DFT results

* amorphous SiO2 with a surface OH density of 4.1 nm⁻², band of the symmetric Si-C stretch of CH3 bonded to Si (mixed with the motion of the slab's own bonds; one mode per cell) at the reacting site after the step O-H* + SiMe3(NMe2) → O-SiMe2(NMe2)* + CH4, 1.5 nm² surface cell: rev-vdW-DF2 (remark: one small patch, and a learned potential made the glass; the product may have lower forms) average length of the stretching bonds 1.863 angstrom
* oxygen vacancy in amorphous InGaZnO4 (cooling rate 270 K/ps), structure 6, 168 atoms per cell: DD-PBE0 (remark: a learned potential made the glass; not checked against measurements) energy separation E_C − E_T for the +2/0 transition between the lowest-energy sites of the two charge states 0.22 eV
* the aqueous equilibrium [Ru(NO3)(H2O)5]²⁺ ⇌ [Ru(NO3)(OH)(H2O)4]⁺ + H⁺, ligand, in any protonation state: nitrate: ωB97M-V/SMD//B3LYP-D4 with no outer waters and a literature proton hydration energy (remark: this method missed its lab check; the method's mean absolute error on like measurements is 4.1 log units; a structure keeps a stray imaginary mode) pK_a at 25 °C -4.6, ΔG° of reaction at 25 °C -26.1 kJ/mol
* HfCp(NMe2)3 adsorbed on fluorinated monoclinic ZrO2(-111), with 18.0 F per nm², non-dissociative adsorption, θ = 0.75 nm⁻²: HSE06-D3//r²SCAN+rVV10 (remark: not checked against measurements; the surface is metastable, as it has a lower form; a bond of the surface opens) adsorption energy, defined as E(adsorbate/surface) − E(surface) − E(free adsorbate) -1.86 eV
* gas-phase DEA channel Co(CO)3(NO) + e⁻ → Co(CO)3 + NO⁻: ωB97M-V//ωB97X-D3(BJ) (remark: not checked against measurements; spin-contaminated) minimum energy thermochemically required for the reaction at 0 K 1.47 eV
* Ti substituting for Al at the Σ5 (310)[001] symmetric tilt grain boundary in CsCl-type NiAl, substituting on the most open Al site, one solute atom per 0.78 nm²: r²SCAN (remark: not checked against measurements) solute segregation energy, referenced to a substitutional site in bulk NiAl (negative values favour segregation) -0.08 eV
* gas-phase ion-pair formation e⁻ + Si(OMe)3(OPh) → Si(OMe)2(OPh)⁺ + OCH3⁻ + e⁻: B2GP-PLYP-D3(BJ)//ωB97X-D3(BJ) (remark: not checked against measurements) minimum energy thermochemically required for the reaction at 0 K 9.90 eV
* N_O in amorphous In-Ga-Zn-O (In:Ga:Zn = 4:2:3), In–O bond distances of 2.07, 2.10 and 2.17 Å at this oxygen site before the defect is introduced: r²SCAN (remark: a learned potential made the glass; not checked against measurements, and a related check on crystals missed; a single hole may be bound too weakly; one site in one model) (1+/0) thermodynamic transition level below the conduction band edge 0.62 eV, (0/1-) thermodynamic transition level below the conduction band edge 0.05 eV, (1+/0) thermodynamic transition level above the valence band edge 0.51 eV, (0/1-) thermodynamic transition level above the valence band edge 1.07 eV